{"formula": "the reaction Sc(Me-amd)Cp2* → ScCp2* + Me-amd* on Al/Sc-terminated Al3Sc(111) precovered with 10.3 Sc per nm²", "case": "2.03 nm² cell, Me-amd: N,N'-dimethylacetamidinate", "xc": "harmonic transition-state theory on optB88-vdW//rev-vdW-DF2", "remark": "the same calculation in rev-vdW-DF2 missed its lab check on clean surfaces' barriers; the barrier may be far too high, as the path may not begin at the reactant's lowest pose; may be too fast, as any rise to the separated fragments isn't counted", "log10 of the reaction probability per collision from the gas (300 °C)": 0.0}
{"formula": "reaction MoCp(CO)2(NO)* → Mo(cyclo[CCHCHCHCH])(CO)2(NO)* + H* on Mo(321) precovered with 10.8 NH per nm²", "case": "1.67 nm² cell", "xc": "harmonic transition-state theory on optB88-vdW//rev-vdW-DF2", "remark": "the same calculation in rev-vdW-DF2 missed its lab check on clean surfaces' barriers; the barrier may be far too high, as the path may not begin at the reactant's lowest pose; may be too fast, as any rise to the separated fragments isn't counted", "log10 of the reaction probability per collision from the gas (300 °C, if the layer doesn't block it)": -2.2}
{"formula": "reaction Ru(cymene)(chd)* → Ru(cymene)* + chd* on Ru(10-15) precovered with 11.8 H per nm²", "case": "1.69 nm² cell, chd: 1,3-cyclohexadiene, cymene: p-cymene", "xc": "harmonic transition-state theory on r2SCAN+rVV10//rev-vdW-DF2", "remark": "the same calculation in rev-vdW-DF2 missed its lab check on clean surfaces' barriers; the barrier may be far too high, as the path may not begin at the reactant's lowest pose; may be too fast, as any rise to the separated fragments isn't counted", "log10 of the reaction probability per collision from the gas (300 °C, if the layer doesn't block it)": 0.0}
{"formula": "reaction Rh(MeCp)(chd)* → Rh(chd)* + (MeCp)* on Rh(211) precovered with 7.9 NH per nm²", "case": "1.78 nm² cell, chd: 1,3-cyclohexadiene", "xc": "harmonic transition-state theory on RPBE//rev-vdW-DF2", "remark": "getting through the layer probably has a higher barrier; may be too fast, as any rise to the separated fragments isn't counted", "log10 of the reaction probability per collision from the gas (300 °C, if the layer doesn't block it)": -29.4}
{"formula": "Si2H6* → SiH3SiH2* + H* step on CsCl-type RuSi(110) with Ru/Si termination and a CO precoverage of 6.2 nm⁻²", "case": "0.97 nm² cell", "xc": "harmonic transition-state theory on r2SCAN+rVV10//rev-vdW-DF2", "remark": "the same calculation in rev-vdW-DF2 missed its lab check on clean surfaces' barriers; the saddle has no imaginary mode on a rigid slab; any barrier to entering the layer is left out", "log10 of the reaction probability per collision from the gas (300 °C, if the layer doesn't block it)": -0.1}
{"formula": "dissociation of adsorbed IrF6 into adsorbed IrF5 and F on Al-precovered Ir(211) (3.7 Al atoms per nm²)", "case": "1.09 nm² cell", "xc": "harmonic transition-state theory on optB88-vdW//rev-vdW-DF2", "remark": "the same calculation in rev-vdW-DF2 missed its lab check on clean surfaces' barriers; the surface itself rearranges; may be too fast, as any rise to the separated fragments isn't counted", "log10 of the reaction probability per collision from the gas (300 °C)": 0.0}
{"formula": "the reaction SiH2I2* → SiHI2* + H* on Si-terminated PtSi(011) (axes b < a < c) precovered with 5.1 F per nm²", "case": "1.58 nm² cell", "xc": "harmonic transition-state theory on rev-vdW-DF2", "remark": "this method missed its lab check on clean surfaces' barriers; any barrier to entering the layer is left out", "log10 of the reaction probability per collision from the gas (300 °C, if the layer doesn't block it)": -4.8}
{"formula": "reaction SiH3N(CH3)2* → N(CH3)2* + SiH3* on Si-terminated MnP-type RhSi(011) (axes b < a < c) precovered with 3.8 N(CH3)2 per nm²", "case": "1.58 nm² cell", "xc": "harmonic transition-state theory on rev-vdW-DF2", "remark": "this method missed its lab check on clean surfaces' barriers; the layer rearranges into a higher form than its reference, and a lower one may exist; any barrier to entering the layer is left out; only an estimate, as no saddle converged; may be too fast, as any rise to the separated fragments isn't counted", "log10 of the reaction probability per collision from the gas (300 °C, if the layer doesn't block it)": -5.7}
{"formula": "Al(CH3)2Cl* → Al(CH3)Cl* + CH3* on the (110) face of NiAl, Al/Ni-terminated, with 2.4 acac nm⁻² preadsorbed", "case": "1.64 nm² cell, acac: acetylacetonate", "xc": "harmonic transition-state theory on RPBE//rev-vdW-DF2", "remark": "the saddle has no imaginary mode on a rigid slab; may be too fast, as any rise to the separated fragments isn't counted", "log10 of the reaction probability per collision from the gas (300 °C, if the layer doesn't block it)": -17.7}
{"formula": "reaction Al(CH3)2Cl* → Al(CH3)2* + Cl* on Al-terminated RuAl(100) precovered with 2.5 Me-amd per nm²", "case": "1.61 nm² cell, Me-amd: N,N'-dimethylacetamidinate", "xc": "harmonic transition-state theory on RPBE//rev-vdW-DF2", "remark": "the saddle has no imaginary mode on a rigid slab; the layer rearranges into a higher form than its reference, and a lower one may exist; any barrier to entering the layer is left out; may be too fast, as any rise to the separated fragments isn't counted", "log10 of the reaction probability per collision from the gas (300 °C, if the layer doesn't block it)": -16.0}
{"formula": "reaction Cu(hfac)(vtms)* → Cu(CF3C(O)CC(CF3)O)(vtms)* + H* on Al-terminated θ-CuAl2(001) precovered with 21.9 Cu per nm²", "case": "1.83 nm² cell, hfac: hexafluoroacetylacetonate, vtms: vinyltrimethylsilane, SiC5H12", "xc": "harmonic transition-state theory on RPBE//rev-vdW-DF2", "remark": "the surface itself rearranges; counts from the reactant's rearranged layer; the top may be too high, as its layer is in a higher form than the reactant's; the layer is metastable; may be too fast, as any rise to the separated fragments isn't counted", "log10 of the reaction probability per collision from the gas (300 °C)": -21.4}
{"formula": "the reaction Rh(CH2CHCH2)(CO)2* → Rh(CH2CHCH)(CO)2* + H* on Al/Rh-terminated RhAl(110) precovered with 15.8 Rh per nm²", "case": "1.01 nm² cell", "xc": "harmonic transition-state theory on optB88-vdW//rev-vdW-DF2", "remark": "the same calculation in rev-vdW-DF2 missed its lab check on clean surfaces' barriers; may be too fast, as any rise to the separated fragments isn't counted", "log10 of the reaction probability per collision from the gas (300 °C)": 0.0}
{"formula": "fragmentation SiI3OCH3(a) → CH3O(a) + SiI3(a) on (210)-oriented HfSi with silicon termination (axis convention b < c < a)", "xc": "harmonic transition-state theory on optB88-vdW//rev-vdW-DF2", "remark": "the same calculation in rev-vdW-DF2 missed its lab check on barriers; the path may rise further; it probably has a faster way to split; only an estimate, as no saddle converged", "log10 of the reaction probability per collision from the gas (300 °C)": 0.0}
{"formula": "H transfer to the surface (Si3H8* → SiH3SiH2SiH2* + H*) on the Si-terminated (112) slab of tetragonal MoSi2 with a preadsorbed I layer of 5.6 atoms nm⁻²", "case": "1.24 nm² cell", "xc": "harmonic transition-state theory on RPBE//rev-vdW-DF2", "remark": "the barrier may be far too high, as the path may not begin at the reactant's lowest pose; the surface itself rearranges; the layer rearranges into a higher form than its reference, and a lower one may exist; the search may have missed a lower arrangement of the layer", "log10 of the reaction probability per collision from the gas (300 °C, if the layer doesn't block it)": -26.5}
{"formula": "H loss from SiH2Cl2* to give SiHCl2* and H* on the Si-terminated (10-12) facet of TaSi2 already carrying 6.5 I adatoms per nm²", "case": "1.53 nm² cell", "xc": "harmonic transition-state theory on RPBE//rev-vdW-DF2", "remark": "the barrier may be too high, as the path starts above the reactants' lowest state; the layer rearranges into a higher form than its reference, and a lower one may exist; the search may have missed a lower arrangement of the layer", "log10 of the reaction probability per collision from the gas (300 °C, if the layer doesn't block it)": -38.2}
{"formula": "MoF6* → MoF5* + F* step on Mo3Si(110) with Si termination and 14.8 F per nm² preadsorbed", "case": "1.35 nm² cell", "xc": "harmonic transition-state theory on r2SCAN+rVV10//rev-vdW-DF2", "remark": "the same calculation in rev-vdW-DF2 missed its lab check on clean surfaces' barriers; the layer has a lower arrangement that the search missed; the saddle has no imaginary mode on a rigid slab; the surface itself rearranges; the layer rearranges into a higher form than its reference, and a lower one may exist; may include a further rebuilding of the surface; any barrier to entering the layer is left out", "log10 of the reaction probability per collision from the gas (300 °C, if the layer doesn't block it)": 0.0}